ωB97M-V/SMD//B3LYP-D4 with 12 explicit outer waters run on aqueous [WO2F3(OH)]³⁻, octahedral, doublet finished: total outer-water charge (IAO) = -0.82 e
ωB97M-V/SMD//B3LYP-D4 with 12 explicit outer waters run on [Sr(C3H3O4)(H2O)6]⁺ dissolved in water, dodecahedral, singlet, ligand bound by 2 carboxyl O, protonated at carboxyl O; ligand, in any protonation state: malonate finished: total outer-water charge (IAO) = 0.46 e
ωB97M-V/SMD//B3LYP-D4 with 12 explicit outer waters run on aqueous [Cu(C2H3O3)(H2O)], T-shaped, singlet, ligand bound by 1 alcohol OH and 1 carboxyl O, protonated at coordinated alcohol O; ligand, in any protonation state: glycolate finished: total outer-water charge (IAO) = 0.04 e
ωB97M-V/SMD//B3LYP-D4 with 12 explicit outer waters run on [In(C3H4N2)2(OH)(H2O)3]²⁺(aq), octahedral, singlet, ligand bound by 2 ring N, protonated at ring N ×2; ligand, in any protonation state: pyrazole finished: total outer-water charge (IAO) = 0.46 e
ωB97M-V/SMD//B3LYP-D4 with 12 explicit outer waters run on aqueous [Cu(C3H4N2)2(OH)(H2O)2]⁺, square pyramidal, doublet, ligand bound by 2 ring N, protonated at ring N ×2; ligand, in any protonation state: pyrazole finished: total outer-water charge (IAO) = 0.12 e
ωB97M-V/SMD//B3LYP-D4 with 12 explicit outer waters run on [Ta(C6H5O)(OH)5]− in water, octahedral, singlet, ligand bound by 1 phenolic O; ligand, in any protonation state: phenolate finished: total outer-water charge (IAO) = -0.11 e
ωB97M-V/SMD//B3LYP-D4 with 12 explicit outer waters run on aqueous species Rh(NH3)(H2O)5³⁺, octahedral, singlet finished: total outer-water charge (IAO) = 0.89 e